Zr2Ru3NiSiGe2 (Pm, monoclinic) by DFT-r2SCAN → formation energy per atom -0.59 eV atom⁻¹
CuZnTe2 (P3m1), (11-20) surface, 6.2 Å film by HSEsol → mean density of states in a window of roughly ±0.2 eV centred on E_F 0.408 states/eV per atom
RbSrCl3 (P4/mbm, tetragonal) by PBEsol+D3(BJ) → mean atomic volume 31.5 Å^3/atom
Hf2Rh6C (Fm-3m), (111) surface, 4.6 Å film by DFT-r2SCAN → mean nearest-neighbour distance 2.171 Å, distance between the top and bottom atomic planes of the slab 2.216 Å, minimum atomic pair distance r_min 2.024 Å
CoAuSn4, (10-10) film, about 8 Å thick ({211} on the underlying cubic axes) by DFT-HSE06 → calculated band gap 0.00 eV
Sn2Si6C7Ge (Cm), neutral Si vacancy (site 3 of 6), 32-atom cell, from the pure elements by DFT-HSE06 (remark: doubtful: it includes the strain energy of another functional's geometry) → defect formation energy 4.72 eV
YCoRuGe2(100) slab (I-4m2, tetragonal), 6.1 Å thick film by DFT-r2SCAN → work function Φ 4.33 eV
Ga3Al4P2As5 (I-4m2), neutral P-on-Ga antisite (next to 2 As and 2 P), 28-atom cell, from the pure elements by PET-OMAD-S+D3(BJ) (machine-learned potential) → defect formation energy 2.18 eV
La2Sc2BiSb (I4mm, tetragonal) by AM05 → elastic modulus C33 115.7 GPa, elastic modulus C44 24.80 GPa, polycrystalline Poisson's ratio ν (Hill average) 0.287, polycrystalline longitudinal sound velocity 3.942 km/s, transverse sound velocity v_t of the polycrystalline aggregate 2.153 km/s, Debye temperature from elastic constants 233.5 K
orthorhombic Rb2Pt3Se4 (Fmmm), K replacing Rb, 1 out of 8 by r2SCAN+SOC → energy of substitution 0.15 eV
YCu2Ga2 (I4/mmm, tetragonal), neutral Y vacancy defect (Vac_{Y}), 25-atom cell, μ_i = μ_i(pure element) by DFT-HSE06 (remark: doubtful: it includes the strain energy of another functional's geometry) → defect formation energy 4.52 eV
Au3Cu(100) slab (I4/mmm, tetragonal), 9.9 Å thick film by LDA (VWN) (remark: doubtful: it includes the strain energy of another functional's geometry) → surface energy 1.47 J/m²
Pd4SeS3 (P-1) by DFT-r2SCAN → formation energy per atom -0.46 eV atom⁻¹
FePd8CuNi (Cm) by PET-OMat-S (machine-learned potential) → bulk elastic modulus 140 GPa
La2Rh3ZnGe4 (P-4m2, tetragonal), neutral Zn antisite on the Rh site (Zn_{Rh}) (4-fold site), 30-site supercell by r2SCAN+D3(BJ)-ATM → mean density of states in a window of roughly ±0.4 eV centred on E_F 0.499 states/eV per atom
VIr3 (Pm-3m, cubic), substitutional Au on the Ir site (Au_{Ir}), 1 out of 24 by HISS → mean density of states in a window of roughly ±0.4 eV centred on E_F 0.377 states/eV per atom